With PET-MAD-S 1.6 (machine-learned potential), we obtain for SnGeSi2O8 (C2/m) a lowest optical phonon at the zone centre (negative if imaginary) of 161.1 cm⁻¹.

With GGA-PBE, we obtain for InAl2N3 (Immm) (on the lattice of GaAl2N3) a lowest optical phonon at the zone centre (negative if imaginary) of 162.8 cm⁻¹.